Computed values

| formula | space group | method | remark | energy of formation [eV per atom] | measured |
|---|---|---|---|---|---|
| WCu5 | Amm2 | r²SCAN | - | 0.26 | - |
| FePdSb | P4/nmm | rVV10 | - | -0.06 | - |
| NiCu5Al4 | P3m1 | HSE06 | - | 0.00 | - |
| AlB2-type chromium diboride | P6/mmm | PBEsol | - | -0.37 | formation enthalpy = -30 kcal/mol (298 K) |
| Hf3TaTi4 | P4/mmm | MACE-MPA-0 (machine-learned potential) | - | 0.11 | - |
| Pt3Se4 | R-3m | TM | doubtful: it includes the strain energy of another functional's geometry | -0.29 | - |
| C4H10S | P1 | r2SCAN+D3(BJ) | - | -0.20 | - |
| antiperovskite Ba3SnO | Pm-3m | SevenNet-0 (machine-learned potential) | - | -1.46 | - |
| YCrNi6 | P4/mmm | N12 | doubtful: it includes the strain energy of another functional's geometry | -0.09 | - |
| Pt4Cu3 | I4/mmm | optPBE-vdW | - | -0.09 | - |
| FeNi | Pm-3m | vdW-DF-cx | - | 0.11 | - |
| Ta2Sn | I4/mmm | r2SCAN+SOC | - | -0.04 | - |
| RhPtCuAl3 | Pmm2 | LAK | doubtful: it includes the strain energy of another functional's geometry | -0.29 | - |
| InHO | P-1 | SevenNet-0+D3(BJ) (machine-learned potential) | - | -0.78 | - |
| YbRuO3 | Pnma | r²SCAN | doubtful | -2.26 | - |
| Nb4CrCuB4 | P4/m | r²SCAN | doubtful: it includes the strain energy of another functional's geometry | -0.61 | - |